Computed values

Task: estimate the rev-vdW-DF2 result for the band of the skeletal bend at N bonded to two C and Hf (mixed with the skeletal bend at Hf bonded to three N and two O; the 2nd highest in wavenumber of 3 such; 2 modes per cell) at the reacting site after the step O-H* + Hf(NEt2)4 → O-Hf(NEt2)3* + HNEt2 on α-cristobalite SiO2(101) with a single-silanol density of 4.9 nm⁻² (1.6 nm² cell) (remark: not checked against measurements; the product may have lower forms; less sure, as it couples to atoms that were held).
Answer: IIR per cell (E ⊥ surface) 16 km/mol

Q: What does rev-vdW-DF2 give for the band of the O-H stretch of OH bonded to Ga and Hf (one mode per cell) at the reacting site after the step O-H* + HfCl4 → O-HfCl3* + HCl on OH-terminated amorphous InGaZnO4 (6.9 OH nm⁻²) (1.2 nm² cell) (remark: not checked against measurements; one small patch, and a learned potential made the glass; the product may have lower forms)?
A: The IIR per cell (E ⊥ surface) is 13 km/mol.